crystal, symmetry, functional, result
Ga2AlP3, I-4m2, GGA-PBEsol, lattice constant a 3.854 angstrom; cell parameter along the c axis 16.33 angstrom; ρ 3.550 g/cm^3; average nearest-neighbor distance 2.358 angstrom; smallest first-neighbour distance of phosphorus 2.356 angstrom; longest center-to-vertex distance in the P coordination polyhedron 2.362 angstrom
NbW4C5, P-6m2, GGA-PBEsol, heat of formation -0.23 eV per atom
Sr2FeO3F, P4/nmm, HSE06 hybrid DFT, net spin moment 0.71 μB/atom
CuIn3, P4/mmm, GGA-PBE, mean carrier speed at the Fermi energy 9.949 10⁵ m/s; orientationally averaged unscreened plasma frequency 8.385 eV; in-plane Drude plasma frequency 8.738 eV; Drude ħω_p (c-axis component) 7.631 eV; ρ0λ averaged over transport directions 8.838 10⁻¹⁶ Ω m²; in-plane ρλ product 8.305 10⁻¹⁶ Ω m²